Crystal & Case & Functional & Remark & ΔE$_{seg}$ (reference: same defect in bulk TiSi$_{2}$, negative = segregation favored) [eV] \\
\hline
in-plane diffusion of the C interstitial within the (113) twin boundary in C54 TiSi$_{2}$ & with a the shortest axis and c the longest & r2SCAN & not checked against measurements & -1.82 \\
diffusion of the Si self-interstitial along the coincidence interface of C54 TiSi2(001) with Ti-terminated TiN(111) & matched at 7:19 surface cells, rotated by 4.2°, TiN strained by -3.1% and -3.6%, with a the shortest axis and c the longest & RPBE & the same calculation in r2SCAN missed its lab check; an idealized interface; the host has moments that may be an artifact; not relaxed in its magnetic state; the interface was relaxed in a higher electronic state & -2.34 \\
diffusion of the interstitial N along the coincidence interface of C54 TiSi2(001) with bcc Ta(110) & matched at 6:15 surface cells, rotated by 10.7°, Ta strained by 1.6% and 0.2%, with a the shortest axis and c the longest & PBEsol & the same calculation in r2SCAN missed its lab check; an idealized interface; the defect probably lies lower away from the interface & -3.29 \\
diffusion of the Si vacancy along the coincidence interface of C54 TiSi2(001) with N-terminated wurtzite AlN(000-1) & matched at 4:9 surface cells, rotated by 0.1°, AlN strained by 2.5% and 1.9%, with a the shortest axis and c the longest & r2SCAN & this method missed its lab check; an idealized interface & -2.10 \\
diffusion of the interstitial C along the coherent interface of C54 TiSi2(001) with O-terminated α-quartz SiO2(0001) & matched at 1:1 surface cells, rotated by 0.1°, SiO2 strained by -2.9% and -3.4%, with a the shortest axis and c the longest & r2SCAN & this method missed its lab check; an idealized interface & -1.95 \\